Calculated properties

According to PBEsol, CuAgAl2 (space group P-6m2, no. 187) (on the lattice of Co2AgCu) has an electronic DOS in a window of about ±0.2 eV centered on the Fermi energy of 0.301 states/eV per atom, a mean magnitude of the group velocity on the Fermi surface of 8.143 10⁵ m/s, a directionally averaged bare plasma frequency of 6.864 eV, an ω_p (basal plane) of 6.310 eV, a c-axis Drude plasma frequency of 7.857 eV and a product of resistivity and electron mean free path, averaged over directions of 9.517 10⁻¹⁶ Ω m².
According to PBE+D4, Ba2Bi (space group I4/mmm) has an electronic DOS in a window of about ±0.2 eV centered on the Fermi energy of 0.648 states/eV per atom.
At the PBE level, Ruddlesden-Popper MoSr2O4 (+1.2% uniaxial strain along [110]) shows an electronic DOS in a window of about ±0.2 eV centered on the Fermi energy of 0.367 states/eV per atom.
According to PBEsol, BAlSb2 (space group P3m1, no. 156) has an electronic DOS in a window of about ±0.2 eV centered on the Fermi energy of 0.114 states/eV per atom.
At the WC level, Nb2Ta2HfC5 (space group R-3m, no. 166) (-4.5% biaxial strain in the (0001) plane, other dimensions held) shows an electronic DOS in a window of about ±0.2 eV centered on the Fermi energy of 0.279 states/eV per atom.
According to r2SCAN, PtMoTe4 (space group P-3m1) (remark: doubtful) has an electronic DOS in a window of about ±0.2 eV centered on the Fermi energy of 0.488 states/eV per atom.
At the PBEsol level, Ta3W2Pt5 (space group P4/mmm) (-2.25% biaxial strain in the (001) plane) shows an electronic DOS in a window of about ±0.2 eV centered on the Fermi energy of 0.668 states/eV per atom, an energy difference ΔE with respect to the unstrained lattice of 25.18 meV per atom and a direction-averaged in-plane stress σ_ip (positive for tension) of -11.47 GPa.
At the LDA (VWN) level, AuInSe2 (space group I4/mcm) (remark: doubtful) shows an electronic DOS in a window of about ±0.2 eV centered on the Fermi energy of 0.218 states/eV per atom.